Computed values

[r²SCAN (VASP, free layers: 2, k points: 12, layers: 4)] oxygen adsorbed on Ni(111) strained by +8%: O adsorption energy at 1/4 ML = -2.93 eV, O adsorption energy from 1/4 to 1/2 ML = -2.25 eV, O adsorption energy from 1/2 to 1 ML = -1.01 eV, change in work function at 1/4 ML = 0.82 eV
[HSE06 (our DFT code)] oxygen on Re(0001) at +6.5% strain: O adsorption energy at 1/4 ML = -4.12 eV, change in work function at 1/4 ML = -0.08 eV